Calculated properties

Task: estimate the r²SCAN result for neutral In$_{\mathrm{i}}$ in trigonal TiCdInCl$_{6}$ [#149] (supercell size: 27 atoms).
Answer: maximum change in position of a host atom 0.676 Å

Task: estimate the GGA-PBEsol result for neutral Ag$_{\mathrm{i}}$ in monoclinic Ag$_{2}$GeTe$_{3}$ [#8] (supercell size: 30 atoms).
Answer: maximum change in position of a host atom 1.960 Å

Q: What does r²SCAN give for neutral H$_{\mathrm{i}}$ in rhombohedral Bi$_{3}$Pd$_{2}$Ba [#166] (supercell size: 24 atoms)?
A: The maximum change in position of a host atom is 0.173 Å.

Task: estimate the r²SCAN result for neutral Mo$_{\mathrm{i}}$ in hexagonal Mo$_{3}$K$_{2}$As$_{3}$ [#187] (supercell size: 32 atoms).
Answer: maximum change in position of a host atom 0.532 Å